First-principles data

We ran DFT-r2SCAN on Rb3KN4F2 in Cm and found that its N(E) within ~0.4 eV of E_F is 0.401 states/eV per atom, its maximum zone-centre phonon frequency ω_max of the modelled cell is 1942 cm^-1 and its ΔE_mix vs. C2/m K2N2F and C2/m Rb2N2F is 3.26 meV/atom.

When B2 CoFe in Pm-3m is calculated with DFT-PBEsol, the N(E) within ~0.4 eV of E_F is 0.876 states/eV per atom, the spin polarization near the Fermi level is -64.41 % and the maximum site-projected spin moment is 2.725 μB. When it is measured, the ordered moment is 2.8 μB (for Fe, ordered alloy, approximate, neutron diffraction and magnetization).

We ran DFT-r2SCAN on TaPt2 in Cmcm and found that its N(E) within ~0.4 eV of E_F is 0.366 states/eV per atom.

We ran DFT-HSE06 on TiO3 in R-3m and found that its N(E) within ~0.4 eV of E_F is 0.283 states/eV per atom, its spin polarization near the Fermi level is -100 % and its maximum site-projected spin moment is 0.736 μB.